Calculated properties

Sc6MoAs2 (space group P-62m), (10-10) surface, 6.3 Å film; PET-OMAD-S (machine-learned potential); surface energy 1.08 J/m²